compound  case  functional  remark  result
AlN(0001) with every outermost Al atom capped, 75% by NH2 and 25% by NH3  reaction N-H* + HfCp(NMe2)3 → N-Hf(NMe2)3* + CpH (HfCp(NMe2)3 = (cyclopentadienyl)tris(dimethylamido)hafnium), at a gas pressure of 10 Pa, in a 1.00 nm² simulation cell  transition-state theory on r²SCAN+rVV10  this method missed its lab check on sticking probabilities; a lower path may exist; other bonds change too; the polar slab has an unscreened field; with estimated vibrations  log10 of the net rate per site in s⁻¹, ignoring competing reactions (150 °C) -33.4; log10 of the net rate per site in s⁻¹, ignoring competing reactions (250 °C) -27.8; log10 of the net rate per site in s⁻¹, ignoring competing reactions (350 °C) -24.0; log10 of the net rate per site in s⁻¹, ignoring competing reactions (450 °C) -21.3
amorphous Si3N4 with 4.3 NH2 and 4.3 NH per nm²  reaction N-H* + MoO2Cl2 → N-MoO2Cl* + HCl at a full inhibitor layer of hexafluoroacetylacetone (enol) (bound by Hhfac + NH2* → C5HO2F6* + NH3; 1.7 per nm²), less one molecule per cell,, 1.16 nm² cell, gas at 10 Pa  transition-state theory on rev-vdW-DF2//r²SCAN+rVV10  not checked against measurements; from a constrained structure, not a true saddle; its edge-sharing tetrahedra may be unusually reactive; one patch of a glass that a learned potential made; the slab has a lower form; with estimated vibrations  log10 of the net rate per site in s⁻¹, ignoring competing reactions (250 °C) -1.8; log10 of the net rate per site in s⁻¹, ignoring competing reactions (400 °C) -1.5; log10 of the net rate per site in s⁻¹, ignoring competing reactions (550 °C) -1.2
clean Ru(0001) surface  reaction Ru(chd)(CO)3 → C9H7O3Ru* + H* (by C-H scission; Ru(chd)(CO)3 = tricarbonyl(1,3-cyclohexadiene)ruthenium) at a full inhibitor layer of (dimethylamino)trimethylsilane (bound by SiMe3(NMe2) → SiC5H14N* + ½ H2; 1.9 per nm²), at a gas pressure of 10 Pa, in a 1.57 nm² simulation cell  transition-state theory on rev-vdW-DF2//r²SCAN+rVV10  not checked against measurements; from a constrained structure, not a true saddle; the inhibitors move aside, over an unknown barrier; the top may be a constrained point on the way into the layer; with estimated vibrations  log10 of the net rate per site in s⁻¹, ignoring competing reactions (150 °C) -13.1; log10 of the net rate per site in s⁻¹, ignoring competing reactions (250 °C) -11.0; log10 of the net rate per site in s⁻¹, ignoring competing reactions (350 °C) -9.6
amorphous Al2O3 with 7.2 OH per nm²  reaction O-H* + Mo(NtBu)2(NMe2)2 → O-Mo(NtBu)2(NMe2)* + HNMe2 (Mo(NtBu)2(NMe2)2 = bis(tert-butylimido)bis(dimethylamido)molybdenum), 2.22 nm² cell, gas at 10 Pa  transition-state theory on ωB97M-V//r²SCAN+rVV10  r2SCAN+rVV10 missed its lab check on sticking probabilities; includes a surface proton's move; no saddle was found; one patch of a glass that a learned potential made; the path is probably at a poor site; the slab has a lower form  log10 of the net rate per site in s⁻¹, ignoring competing reactions (150 °C) 2.4; log10 of the net rate per site in s⁻¹, ignoring competing reactions (250 °C) 2.2; log10 of the net rate per site in s⁻¹, ignoring competing reactions (350 °C) 1.8; log10 of the net rate per site in s⁻¹, ignoring competing reactions (450 °C) 1.5
amorphous HfO2 with 6.7 OH/nm²  reaction CH3O3S* + H2O → MeSO3H + OH* at a full inhibitor layer of methanesulfonic acid (bound by MeSO3H + OH* → CH3SO3* + H2O; 4.2 per nm²), at a gas pressure of 10 Pa, in a 1.19 nm² simulation cell  transition-state theory on optB88-vdW//r²SCAN+rVV10  r2SCAN+rVV10 missed its lab check on layers' densities and losses; a higher saddle may lie on the way; an upper limit; one patch of a glass that a learned potential made; the loss may only thin the layer  log10 of the net rate per site in s⁻¹, ignoring competing reactions (150 °C) -17.9; log10 of the net rate per site in s⁻¹, ignoring competing reactions (250 °C) -14.3; log10 of the net rate per site in s⁻¹, ignoring competing reactions (350 °C) -11.8; log10 of the net rate per site in s⁻¹, ignoring competing reactions (450 °C) -10.0
bare Mo(110)  reaction Hf(NMe2)4 → Hf(NMe2)3* + NMe2* (Hf(NMe2)4 = tetrakis(dimethylamido)hafnium) at a full inhibitor layer of butanethiol (bound by BuSH → C4H9S* + ½ H2; 5.9 per nm²), less one molecule per cell,, 1.54 nm² cell, gas at 10 Pa  transition-state theory on rev-vdW-DF2//r²SCAN+rVV10  not checked against measurements; a surface atom is drawn up, over an unknown barrier; from a constrained structure, not a true saddle; the final products' energy is unknown; with estimated vibrations  log10 of the net rate per site in s⁻¹, ignoring competing reactions (150 °C) -76.6; log10 of the net rate per site in s⁻¹, ignoring competing reactions (250 °C) -63.2; log10 of the net rate per site in s⁻¹, ignoring competing reactions (350 °C) -54.0
amorphous SiO2 with 4.1 OH/nm²  reaction Ru(tmm)(CO)3 → Ru(tmm)(CO)2* + CO (Ru(tmm)(CO)3 = tricarbonyl(trimethylenemethane)ruthenium) at a full inhibitor layer of butanoic acid (bound by nPrCOOH + OH* → C4H7O2* + H2O; 3.4 per nm²), at a gas pressure of 10 Pa, in a 1.45 nm² simulation cell  transition-state theory on HSE06-D3(BJ)//r²SCAN+rVV10  not checked against measurements; an unconfirmed saddle; one patch of a glass that a learned potential made; the separated products may be too high; the slab has a lower form; with estimated vibrations  log10 of the net rate per site in s⁻¹, ignoring competing reactions (150 °C) -19.1; log10 of the net rate per site in s⁻¹, ignoring competing reactions (250 °C) -15.7; log10 of the net rate per site in s⁻¹, ignoring competing reactions (350 °C) -13.4
clean W(110) surface  reaction [C5H7O2]* + Zr(NMe2)4 → NMe2* + [C5H7O2]Zr(NMe2)3* (Zr(NMe2)4 = tetrakis(dimethylamido)zirconium) at a full inhibitor layer of acetylacetone (enol) (bound by Hacac → C5H7O2* + ½ H2; 2.7 per nm²), at a gas pressure of 10 Pa, in a 1.48 nm² simulation cell  transition-state theory on optB88-vdW//r²SCAN+rVV10  not checked against measurements; a higher saddle may lie on the way; the product can fall back, so it assumes a further step that takes 1 s; with estimated vibrations  log10 of the net rate per site in s⁻¹, ignoring competing reactions (150 °C) -30.9; log10 of the net rate per site in s⁻¹, ignoring competing reactions (250 °C) -26.4; log10 of the net rate per site in s⁻¹, ignoring competing reactions (350 °C) -23.6